Calculated properties

## AgCl6Cs2Fe double perovskite, (110) face, d_slab = 7.1 Å
DFT-PBEsol results
remark: not the ground state
specific surface energy: 0.19 J m-2

## FePt9Zr2 in P4/mmm, Zr-site W (WZr), 1 of 4 replaced
PET-OMat-S (machine-learned potential) results
remark: not the ground state
ΔE_sub: 3.51 eV